First-principles data

[DFT (PBEsol)] GaN(10-10) slab, d_slab = 8.3 Å: calculated smallest direct gap = 1.678 eV; vs experiment: bulk GaN (wurtzite, P63mc): band gap 3.4 eV (at Γ)
[DFT-LDA] Mg2SSe(11-20) slab in R-3m, d_slab = 9.4 Å: calculated smallest direct gap = 0.908 eV
[PBE0@PBE] GeSiN2O(100) slab in P21, d_slab = 14.5 Å: calculated smallest direct gap = 5.243 eV
[DFT-LDA] As2S3 in P-1: calculated smallest direct gap = 1.672 eV; vs experiment: As2S3 (phase not stated): smallest direct gap 2.8 eV (single crystal, absorption)
[PBEsol+U] CoNbO4(100) slab in C2/m, d_slab = 5.8 Å: calculated smallest direct gap = 1.856 eV
[optB88-vdW] Si(110) slab, hydrogen-terminated film, 7.7 Å thick: calculated smallest direct gap = 1.356 eV; vs experiment: bulk Si (Fd-3m): smallest direct gap 3.48 eV
[DFT-LDA] ZrS2 in P63mc, ultrathin sheet, 3 layers thick: calculated smallest direct gap = 1.453 eV
[DFT (PBEsol)] AlN: calculated smallest direct gap = 3.994 eV; vs experiment: band gap 6.2 eV (2H, 300 K)
[r2SCAN+D3(BJ)] HfSeTe in P3m1 (remark: doubtful: the gap is so narrow that the bands may be crossed or inverted): calculated smallest direct gap = 0.955 eV
[HSE06@PBE] InGaO3 in R-3: calculated smallest direct gap = 3.143 eV; vs experiment: InGaO3 (β-Ga2O3 type, C2/m): band gap 3.3 eV (approximate)
[hybrid DFT (HSE06)] Sc2Ge2Se5 in P-3m1, ultrathin sheet, 1-layer-thick film: calculated smallest direct gap = 1.384 eV
[HSE06@PBE] AlSb in F-43m, (110) surface, 17.6 Å film: calculated smallest direct gap = 1.868 eV; vs experiment: bulk AlSb (zincblende, F-43m): smallest direct gap 2.3 eV (0 K, at zone centre)
[HSE06@PBE] zircon-type HfSiO4: calculated smallest direct gap = 7.627 eV
[DFT (PBEsol)] wurtzite CdS(10-10) slab in P63mc, d_slab = 14.6 Å: calculated smallest direct gap = 1.282 eV; vs experiment: bulk CdS (wurtzite, P63mc): band gap 2.42 eV (at Γ)
[hybrid DFT (HSE06)] Bi2InSbTe6 in Pm, ultrathin sheet, 1-layer-thick film: calculated smallest direct gap = 1.278 eV
[DFT (r2SCAN)] GeSiO4(100) slab in Pmn21, d_slab = 8.3 Å: calculated smallest direct gap = 1.742 eV